DFT results

Task: estimate the r2SCAN+rVV10 result for molybdenum substituting for niobium (Mo$_\text{Nb}$) (site 5 of 7) in orthorhombic Nb$_{13}$Pd$_3$ in Amm2 (1/26 substitution).
Answer: electronic DOS in a window of about ±0.4 eV centered on the Fermi energy 0.846 states/eV per atom

Task: estimate the MACE-MPA-0 (machine-learned potential) result for a (100)-oriented surface of tetragonal Ca$_2$Pd$_3$ in P4/mbm (slab thickness = 14.0 Å).
Answer: surface formation energy 0.78 J/m²

Q: What does DFT (PBEsol) give for zinc substituting for copper (Zn$_\text{Cu}$) (site 1 of 3) in rhombohedral MgCu$_9$Sn$_2$ in R-3m (11.1% Zn substitution)?
A: The electronic DOS in a window of about ±0.4 eV centered on the Fermi energy is 0.312 states/eV per atom.

Q: What does TM give for Cd5S4Se in R-3m (remark: doubtful: it includes the strain energy of another functional's geometry)?
A: The E$_{form}$ is -0.59 eV/atom.